DFT results

Within optB88-vdW//r2SCAN+rVV10, (cyclopentadienyl)tris(dimethylamido)zirconium adsorbed on a full inhibitor layer of aniline (bound by aniline + OH* → C6H6N* + H2O; 4.2 per nm²), less one molecule per cell, on amorphous HfO₂ surface bearing 6.7 OH groups per nm² (simulation cell cross-section 1.19 nm²) (remark: not checked against measurements; one patch of a glass that a learned potential made) is found to have a molecular E_ads, negative for exothermic adsorption of -1.03 eV.
Mo(CO)6 adsorbed on a full inhibitor layer of acetylacetone (enol) (bound by Hacac → C5H7O2* + ½ H2; 3.4 per nm²) on pristine (100) surface of TiN (simulation cell cross-section 1.78 nm²) was studied in optB88-vdW//r2SCAN+rVV10 (remark: not checked against measurements; its electronic state is in doubt), where its molecular E_ads, negative for exothermic adsorption equals -0.50 eV.